DFT results

rev-vdW-DF2//r2SCAN+rVV10 gives aniline adsorbed on GaN(0001), with NH2 on three in four of the top Ga atoms and NH3 on the rest (adsorbed without dissociation, 0.95/nm²) (remark: not checked against measurements; the slab has an unscreened polarization field) a ΔE_ads (negative means binding) of -0.56 eV.

r2SCAN+rVV10 predicts that HCOOH adsorbed on Si(111), with one CH3 on each top Si atom (coverage 0.87 per nm², intact) (remark: not checked against measurements) has a ΔE_ads (negative means binding) of -0.23 eV.

RPBE-D3//r2SCAN+rVV10 predicts that pyrrole adsorbed on bare Cu2O(111) (coverage 0.81 per nm², intact) (remark: the surface is metastable, as it has a lower form) has a ΔE_ads (negative means binding) of -1.65 eV.

ωB97M-V//r2SCAN+rVV10 predicts that SiHCl3 on the bare (111) surface of bixbyite Y2O3 (adsorbed without dissociation, 0.52/nm²) (remark: not checked against measurements; at best metastable, as a reacted form is lower in r2SCAN+rVV10) has a ΔE_ads (negative means binding) of -1.83 eV.

rev-vdW-DF2//r2SCAN+rVV10 gives BF3 adsorbed on a β-Si3N4(0001) surface terminated with 6.0 OH nm⁻² and 6.0 NH nm⁻² (adsorbed without dissociation, 0.67/nm²) (remark: not checked against measurements; the surface is metastable, as it has a lower form; a bond of the surface opens) a ΔE_ads (negative means binding) of -0.71 eV.

optB88-vdW//rev-vdW-DF2 predicts that atomic Cl adsorbed on Al-terminated RuAl(100) precovered with 20.5 O per nm² (1.07 nm² cell) (remark: the same calculation in rev-vdW-DF2 missed its lab check on clean surfaces; the surface itself rearranges; the layer rearranges into a lower form than its reference; may include a further rebuilding of the surface) has a binding energy to the surface (negative if bound) of -3.47 eV and a change in adsorption energy relative to the clean surface (positive = weaker binding) of 0.77 eV.

RPBE-D3//r2SCAN+rVV10 gives InMe3 adsorbed on bare GaAs(110) (coverage 0.74 per nm², intact) (remark: the same calculation in r2SCAN+rVV10 missed its lab check; partly dissociated, with a bond stretched by over 18%; at best metastable, as a reacted form is lower in r2SCAN+rVV10) a ΔE_ads (negative means binding) of -1.14 eV.

vdW-DF2 gives NH3 adsorbed on TiN(111), with a full layer of F in the places of the next N (coverage 1.08 per nm², intact) (remark: not checked against measurements; an idealized termination) a ΔE_ads (negative means binding) of -0.15 eV.

vdW-DF2 predicts that pyridine adsorbed on Ir(111), with a quarter layer of O in fcc hollows (2×2) (coverage 0.98 per nm², intact) (remark: not checked against measurements; at best metastable, as a reacted form is lower in r2SCAN+rVV10) has a ΔE_ads (negative means binding) of -1.12 eV.

r2SCAN+rVV10 predicts that adsorbed HCl on clean Pnma NiSi(010), with b the shortest cell edge (adsorbed without dissociation, 0.89/nm²) (remark: not checked against measurements; the thin slab distorts; the surface is metastable, as it has a lower form; at best metastable, as a reacted form is lower in r2SCAN+rVV10) has a ΔE_ads (negative means binding) of -0.34 eV.

ωB97M-V//r2SCAN+rVV10 predicts that TiCl4 on an initially clean (10-10) surface of AlN (adsorbed without dissociation, 1.08/nm²) (remark: not checked against measurements; partly dissociated, with a bond stretched by over 18%) has a ΔE_ads (negative means binding) of -4.81 eV.

RPA@PBEsol//r2SCAN+rVV10 predicts that Pd(111) with adsorbed AlCl3 and no other surface species or termination layer (adsorbed without dissociation, 0.95/nm²) (remark: not checked against measurements; counts from the monomer, though the vapour can be largely dimers) has a ΔE_ads (negative means binding) of -1.76 eV.

r2SCAN+rVV10 gives SiCl4 adsorbed on fluorinated anatase TiO2(001), with 4.7 terminal F per nm² (adsorbed without dissociation, 0.78/nm²) (remark: not checked against measurements; the real surface's reconstruction is left out) a ΔE_ads (negative means binding) of -1.03 eV.

RPBE//rev-vdW-DF2 predicts that Rh(211) with adsorbed CH3CH2CH3 (remark: the same calculation in rev-vdW-DF2 missed its lab check) has a binding energy to the surface (negative if bound) of 0.24 eV and an energy of formation from CH4(g) and H2(g) of 1.84 eV.

r2SCAN+rVV10 gives CrO2Cl2 adsorbed on bare Cu(111) (coverage 1.14 per nm², intact) (remark: this method missed its lab check) a ΔE_ads (negative means binding) of -2.94 eV.

vdW-DF2 gives H2O on an initially clean (110) surface of RuO2 (adsorbed without dissociation, 0.85/nm²) (remark: the same calculation in r2SCAN+rVV10 missed its lab check) a ΔE_ads (negative means binding) of -1.10 eV.

RPBE//rev-vdW-DF2 gives SiHCl3/MoSi2(110) (tetragonal phase, Mo/Si-terminated) (remark: the same calculation in rev-vdW-DF2 missed its lab check) a binding energy to the surface (negative if bound) of -0.67 eV and a ΔE_f (vs. HCl(g), SiH4(g), H2(g)) of -2.81 eV.

rev-vdW-DF2//r2SCAN+rVV10 gives Hf(MeCp)2Me(OMe) adsorbed on amorphous SiO2 with 4.1 OH per nm² (coverage 0.69 per nm², intact) (remark: the same calculation in r2SCAN+rVV10 missed its lab check; one small patch, and a learned potential made the glass; the surface is metastable, as it has a lower form) a ΔE_ads (negative means binding) of -1.32 eV.

ωB97M-V//r2SCAN+rVV10 gives CF4 adsorbed on hydroxylated monoclinic HfO2(-111), with 2.3 terminal OH, 2.3 bridging OH and 2.3 H2O per nm² (coverage 0.76 per nm², intact) (remark: not checked against measurements) a ΔE_ads (negative means binding) of -0.32 eV.

RPBE//rev-vdW-DF2 gives Ru(0001) with adsorbed CF2O (remark: the same calculation in rev-vdW-DF2 missed its lab check; some starts fell apart, so it may be short-lived) a binding energy to the surface (negative if bound) of 0.01 eV and a formation energy referenced to gas-phase H2O, CH4, HF and H2 of 3.00 eV.

RPBE-D3//r2SCAN+rVV10 predicts that ZnEt2 adsorbed on hydroxylated hexagonal La2O3(0001), with 10.0 OH per nm² (coverage 0.83 per nm², intact) (remark: not checked against measurements; one of several forms of this termination; the surface is metastable, as it has a lower form) has a ΔE_ads (negative means binding) of -0.89 eV.

RPBE-D3//r2SCAN+rVV10 predicts that adsorption structure of CF4 on bare, non-hydroxylated α-Al2O3(0001) (adsorbed without dissociation, 0.73/nm²) (remark: not checked against measurements) has a ΔE_ads (negative means binding) of -0.21 eV.

vdW-DF2 predicts that atomic O adsorbed on θ-TaN(0001), with a full layer of NH in the places of the next N (at an adsorbate coverage of 1.12 per square nanometre) (remark: not checked against measurements; an idealized termination; a bond of the surface opens) has a ΔE_ads (negative means binding) of -6.14 eV and a binding energy relative to ½ O2 (negative = more stable than ½ O2) of -3.45 eV.

RPA@PBEsol//r2SCAN+rVV10 predicts that TiCl4 adsorbed on clean Ge(100)-(2×2), primitive cell, buckled dimers (adsorbed without dissociation, 0.78/nm²) (remark: not checked against measurements) has a ΔE_ads (negative means binding) of -1.15 eV.